crystal & symmetry & system & method & remark & result \\
\hline
AsErPd & P6$_{3}$/mmc & - & DFT (r2SCAN) & 4f levels left out & calculated energy band gap 0.00 eV \\
(331)-oriented Cr$_{2}$Ru surface & Fd$\bar{3}$m & - & DFT (r2SCAN) & - & γ$_{surf}$ 2.64 J/m^2 \\
Ti6AlC4 & Pmma & - & DFT (r2SCAN) & - & modulus of rigidity 137 GPa; E-modulus 328 GPa \\
Au2InGe & Pmmn & - & DFT (r2SCAN) & - & net spin moment 0.00 Bohr magnetons per atom \\
Mg2Ag30O & P4/mmm & no spin & DFT (r2SCAN) & - & volume per atom 17.1 Å^3/atom \\
BaGa$_{2}$Mg$_{2}$N$_{4}$ & Cm & - & r2SCAN+rVV10 & - & modulus of rigidity 83 GPa; E-modulus 206 GPa \\
aluminum arsenite & R$\bar{3}$ & - & G₀W₀@r2SCAN & - & quasi-particle gap from single-shot GW 6.49 eV \\
(11$\bar{2}$1)-oriented CoOSSr surface & P6$_{3}$mc & - & r2SCAN+rVV10 & may be polar & γ$_{surf}$ 1.03 J/m^2 \\